Simulation summary

With r2SCAN, we obtain for wurtzite BP (+2% uniaxial strain along [11-20]) a mean transverse normal strain of -0.165 %.
Calculations on MgYAu$_{4}$ (No. 216) with PET-OMat-S (machine-learned potential) yield a lowest Γ-point phonon frequency excluding acoustic modes (imaginary reported as negative) of -25.06 1/cm.
Calculations on Nb$_{4}$InB$_{2}$P (No. 187) with PBEsol yield a lowest Γ-point phonon frequency excluding acoustic modes (imaginary reported as negative) of 82.24 1/cm.
With rVV10, we obtain for V$_{3}$Se$_{2}$ (No. 139) (on the lattice of V3Te2) (remark: without LO-TO splitting) a maximum zone-center phonon frequency (no LO-TO splitting) of 344 1/cm.